First-principles data

optB86b-vdW gives a ZrS2-supported HfSSe layer (Se-Hf-S bottom to top) in AbC AbC registry (stacking listed bottom to top, anions in uppercase, layers strained to a common in-plane lattice constant) (remark: not checked against measurements) a VB edge position relative to E_vac on the upper side of -5.865 eV and a conduction band minimum relative to the top vacuum level of -5.409 eV.
rev-vdW-DF2//r2SCAN+rVV10 predicts that the reaction O-ZnMe* + O3 → O-Zn(OOOMe)* (oxidant's insertion; following O-H* + ZnMe2 → O-ZnMe* + CH4; the grafted Zn is bonded to one O of the surface) on hydroxylated α-cristobalite SiO2(101) with 4.9 single silanols per nm² (slab model with a 1.63 nm² lateral cell) (remark: not checked against measurements) has a ΔE_rxn from the separated reactants to the product of -2.34 eV.
ωB97X-D3(BJ) gives the transition state of the gas-phase oxidative addition Rh(hfac)(CO)2 + SiH2Cl2 → Rh(SiH2Cl)(hfac)Cl(CO)2 (singlet path; hfac: hexafluoroacetylacetonate) an unsigned imaginary frequency νi of 114 cm⁻¹ and a Hirshfeld charge of the first reactant fragment of 0.10 e.
rev-vdW-DF2 on r2SCAN+rVV10 geometries gives the reaction Ge-Ge + HF → Ge-F + H-Ge of one molecule with one Ge-Ge bond in amorphous GeSe (lowest found in a search over such bonds) (remark: the same calculation in r2SCAN+rVV10 missed its lab check on reaction energies; a learned potential made the glass) an energy change on reaction, starting from the free gas and the gas-free glass (negative when favoured) of -0.20 eV.
HSE06 on r2SCAN geometries predicts that a Zn atom (bonded to 4 O; to 3 O without the defect; 2.82 Å from the defect) at interstitial H (charge -1; as a hydroxyl; nearest metals Zn at 2.2 Å, Zn at 2.3 Å, Zn at 2.4 Å, Zn at 2.5 Å and Zn at 2.8 Å) in amorphous Ga-Zn-O with Ga:Zn = 1:1 (remark: such values missed their lab check; a learned potential made the glass; metals trap two of the electrons; includes a lasting rearrangement of the glass) has a zinc-67 quadrupolar coupling C_Q of -18.6 MHz.
rev-vdW-DF2 gives AlH3(N(CH3)3) adsorbed on Mo(110) precovered with 2.9 (CH3)3CN per nm² (slab area 1.75 × 10⁻¹⁴ cm² per cell) (remark: it may split as it lands) a closest Al(ads)–Mo(surf) contact of 2.58 angstrom, a closest H(ads)–Mo(surf) contact of 1.84 angstrom, an aluminum–nitrogen bond length in the adsorbate of 2.09 angstrom, a largest C-N bond length inside the adsorbate of 1.49 angstrom and a largest Al-H bond length inside the adsorbate of 1.80 angstrom.
rev-vdW-DF2 gives hydrogen adatom on iodine-precovered iridium (111) (2.9 × 10¹⁴ I atoms/cm²) (slab area 1.03 × 10⁻¹⁴ cm² per cell) a net Bader charge of the adsorbate of -0.09 e, a ΔΦ_ads of 0.01 eV and a highest adsorbate normal-mode frequency (harmonic approximation) of 2107 cm⁻¹.
HSE06 predicts that C on Ge's site next to P on Ge's site in diamond-cubic Ge (space group Fd-3m) (at the measured lattice, charge -1, C3v symmetry, local vibrational mode: the 2nd highest of 2, 2-fold degenerate) has a harmonic frequency calculated in the 64-atom host supercell with one k-point of 357 cm⁻¹.
HSE06 ΔSCF predicts that a Si atom (bonded to 1 O at 1.63 Å, 1 S at 1.99 Å and 2 Ge at 2.45 to 2.46 Å; bonded to the added S; 0.1 Å into the Si0.75Ge0.25 from the Si0.75Ge0.25/SiO2 interface at the channel's lower face) at a Si dangling bond (backed by two Ge and one O) with added S (charge 0; spin moment 1 μB; 0.8 Å into the amorphous SiO2 from the Si0.75Ge0.25/SiO2 interface at the channel's lower face) in a stack of HfO2/SiO2 on strained Si0.75Ge0.25(001) with the in-plane lattice constant of Si (remark: atoms' shifts narrowly missed their lab check; one small model of the interface; the alloy is an ordered stand-in; the mean of any spin-split line; includes a move of the unpaired electrons, which photoemission may not show; the frozen core made Si's shifts 12% too large in test molecules) has a ΔBE(Si 2p) vs. the interior average of defect-free Si0.75Ge0.25 of 0.53 eV.
HSE06 gives Nb on Hf's site next to Si on Hf's site in monoclinic HfO2 (space group P21/c) (charge -2, spin 1/2, about C1 symmetry, nucleus: O with 1 Si at 1.68 Å and 2 Hf at 2.11 to 2.19 Å, 4.43 Å from the atom with the most spin) (remark: may be spin-contaminated) a ¹⁷O HFC principal value Aii (lowest in magnitude) of 53.8 MHz, a ¹⁷O principal hyperfine coupling constant (middle by magnitude) of 55.6 MHz, a principal component of A(¹⁷O) with the largest absolute value of 80.8 MHz and a core-polarization contribution to the ¹⁷O isotropic hyperfine coupling constant of -5.30 MHz.
HSE06 predicts that Sb on Si's site next to Se on Si's site in diamond cubic Si (space group Fd-3m) (charge 0, spin 1/2, about C3v symmetry, nucleus: Si with 4 Si at 2.35 to 2.36 Å, 3.86 Å from the atom with the most spin, mean of 3 alike) (remark: probably depends on the cell's size; the isotropic part lacks core polarization) has a smallest-magnitude principal value of the ²⁹Si hyperfine tensor of -13.7 MHz, a ²⁹Si principal hyperfine coupling constant (intermediate in magnitude) of -13.9 MHz and a silicon-29 hyperfine interaction along the principal axis of strongest coupling of -16.2 MHz.
r2SCAN+rVV10 gives the etch step Cl2(g) → Cl (on 1 O and 1 Ti) + Cl (on 1 Ti), with the surface's Ti-O parted (Cl2 breaking its Cl-Cl bond) on adsorbate-free anatase TiO2(001) (periodic surface cell, 1.28 nm² in area) (remark: the saddle covers only a later part of the step; the surface is metastable, as it has a lower form) a change in activation energy on including zero-point energy, with the barrier taken from the path's initial configuration of 0.00 eV and a zero-point contribution to the energy of the transition state above the separated reactants of 0.04 eV.
PBE0-D3(BJ)/SMD//B3LYP-D4 with 12 explicit outer waters gives the [Ni(HO2)(H2O)5]²⁺/[Ni(HO2)(H2O)5]⁺ couple in aqueous solution (ligand, in any protonation state: peroxide) (remark: the method's mean absolute error on like measurements is 0.19 V; a ligand is largely a radical, so the oxidation state is only formal) a standard redox potential (vs. SHE) of 1.06 V.
r2SCAN+rVV10 gives ZB AlN containing 25% calcium and 25% tin (cation basis) (zero stress, one Al24Ca12Sn12N48 special quasirandom structure (SQS)) (remark: not checked against measurements) an energy difference from the wurtzite phase, E − E_wurtzite of 75.6 meV per formula unit.
HSE06 predicts that an As dangling bond (backed by one As, one Ga and one In) with added S near the interface of Al2O3 on As-terminated In0.5Ga0.5As(001) (0.9 Å into the In0.5Ga0.5As from interface 1, the upper As-terminated (001) face of In0.5Ga0.5As against Al2O3) (remark: one site in one model; the passivant also bonds to other atoms; this method missed its lab check) has a one third of the trace of the 75As hyperfine tensor A, atom with the most spin, charge state 0 of -54.7 MHz.
binary-encounter-Bethe (BEB) theory on Hartree-Fock orbitals with an ωB97M-V threshold predicts that gaseous ScCl2(OtBu) (name: (tert-butoxo)dichloroscandium) (remark: not checked against measurements) has a total electron-impact ionization cross section Q_ion(100 eV) of 20.3 Å², a total electron-impact ionization cross section Q_ion(200 eV) of 16.2 Å², a total electron-impact ionization cross section Q_ion(500 eV) of 9.56 Å² and a total electron-impact ionization cross section Q_ion(1000 eV) of 5.81 Å².
ωB97M-V//ωB97X-D3(BJ) predicts that the gas-phase dissociative electron attachment e⁻ + Ge(OH)(iPr-amd) → Ge(OH)⁻ + iPr-amd (iPr-amd: N,N'-diisopropylacetamidinato) (remark: not checked against measurements) has a thermodynamic threshold energy at 0 K of 3.18 eV.
TASK on r2SCAN geometries gives heavily Cd-doped InAlP2 (P-4m2) with 6.25% substitution on the In sublattice (6.8×10²⁰ cm⁻³) (ordered alloy phase, periodic dopants in the neutral charge state, undoped r2SCAN lattice vectors, spin-orbit effects omitted) (remark: not checked against measurements) a scattering potential of the dopant for valence band holes (product of cell volume and r.m.s. matrix element, wave vector change 0.55 Å⁻¹, 0.19 eV from the band edge) of 82 eV Å³.
r2SCAN+rVV10 on rescaled r2SCAN geometries gives one C atom captured by the B monovacancy in HfB2 (space group P6/mmm) (C coordinated by 3 B, vacancy formation energy included, referenced to diamond and elemental B) (remark: not checked against measurements) a heat of solution without zero-point correction of 2.06 eV.
r2SCAN predicts that B on C's site next to Ga on Si's site in 4H-SiC (space group P63mc) (4H polytype, charge 0, on the C site with 4 Si at 1.89 Å and the Si site with 4 C at 1.89 to 1.90 Å, atom: Ga with 3 C at 1.96 Å and 1 B at 2.30 Å, part of the defect) has a QTAIM atomic charge of Ga in the ground state of 1.15 e.
r2SCAN+rVV10 + harmonic transition-state theory on rescaled rev-vdW-DF2 geometries and vibrations predicts that outward diffusion of B at the Co/Si-terminated CoSi2(110) surface (1.2 B atoms/nm², from its most stable site up to 2.15 Å deep to that on the surface) (remark: not checked against measurements; a host atom moved far off its site) has a lg(k/s⁻¹) at 200 °C of 9.0, a lg(k/s⁻¹) at 300 °C of 9.7 and a lg(k/s⁻¹) at 400 °C of 10.2.
r2SCAN predicts that rhenium diffusion by exchange with a vacancy in Mo2C (space group Pbcn) (on the Mo site, paired with a V_Mo, axes a < c < b) (remark: not checked against measurements) has an Eb(solute–vacancy), with Eb > 0 for attraction of 0.22 eV.
r2SCAN ΔSCF predicts that an O atom (neighbours Ga at 1.80 Å (which has 4 O), Ga at 1.83 Å (5 O); 2.92 Å from the defect) at an O vacancy holding one H (charge -1; as H on metal; the missing O was bonded to 3 Ga; nearest metals Ga at 1.7 Å, Ga at 1.7 Å, Ga at 1.7 Å, Ga at 3.5 Å and Ga at 3.7 Å) in amorphous oxide with a metal composition of In:Ga:Zn = 1:4:1 (remark: not checked against measurements; a learned potential made the glass; metals trap two of the electrons, and in HSE06 such forms are almost never as stable as charge +1; without the cell's charged background, about 0.2 eV higher per unit of positive charge) has an oxygen 1s core-level binding energy minus its mean value in the film without defects of -1.24 eV.
ωB97M-V/C-PCM//B3LYP-D4 with no outer waters and a literature proton hydration energy gives the dissociation of [Co(SO4)(H2O)5]⁺ into [Co(SO4)(OH)(H2O)4] and H⁺ in aqueous solution (ligand, in any protonation state: sulfate) (remark: the same calculation in ωB97M-V/SMD missed its lab check) a pK_a at 25 °C of -7.1.